GaBP2 (No. 160) by PET-OMAD-S+D3(BJ) (machine-learned potential) -> bulk modulus B 113 GPa
Rb2VMnF6 (No. 225) by MACE-MPA-0 (machine-learned potential) -> bulk modulus B 55 GPa
LaPdAl4Ge2 (R-3m) by SevenNet-l3i5 (machine-learned potential) -> bulk modulus B 89 GPa
VSn3O8 (Immm) by DFT (PBEsol) -> bulk modulus B 202 GPa
MgSc2SeSTe2 (No. 1) by DFT (PBEsol) -> bulk modulus B 20 GPa
ordered Ba0.5Sr0.5ZnSi0.5Sn0.5 (No. 156) by PET-MAD-S 1.6 (machine-learned potential) -> bulk modulus B 46 GPa
BaPtSn2Si (No. 107) by HSE12s -> bulk modulus B 77 GPa
Sc2RuPd (No. 123) by SevenNet-0 (machine-learned potential) -> bulk modulus B 140 GPa
K2PdSe2 (No. 36) by DFT (PBEsol) -> bulk modulus B 30 GPa
BaLaO (No. 129) by DFT (PBEsol) (remark: doubtful: it relaxed to a cell whose proportions differ from the given one's by over 8%) -> bulk modulus B 15 GPa
NbW4Mo (No. 156) by DFT (PBEsol) -> bulk modulus B 291 GPa
Ag3In2Ge (P6/mmm) by DFT (PBEsol) -> bulk modulus B 75 GPa
ordered Cd0.5Zn0.5SnTe2 (No. 12) by PET-MAD-S 1.6 (machine-learned potential) -> bulk modulus B 44 GPa
ordered Ba0.5Sr0.5Al2S2Se2 (No. 21) by DFT (PBEsol) -> bulk modulus B 35 GPa
CuGa3Bi2Se2 (P-4m2) by DFT-LDA -> bulk modulus B 57 GPa
ordered MgSe0.5Te0.5 (No. 166) by DFT (PBEsol) -> bulk modulus B 56 GPa